Simulation summary

| Compound | Case | Theory | Remark | (+1/-1) CTL below the CBM (minimum-energy site for each charge, hydridic H only at -1) [eV] | Trap depth below E_C of the (+1/-1) level, with the energetically preferred site taken for each charge [eV] |
|---|---|---|---|---|---|
| H interstitial in low-density amorphous InGaZnO₄ (4.75 g/cm³) | mean over samples | HSE06 (relaxed in HSE06) | a learned potential made the glass; not checked against measurements; the RPA puts such levels lower in energy | -0.52 | -0.20 |